Calculated properties

According to PBE, Sc2Co4BeSi (space group R-3m) has a net magnetic moment of 0.00 μB per atom. At the r2SCAN level, KLaTiReO6 (space group P42/mmc) shows a net magnetic moment of 0.00 μB per atom.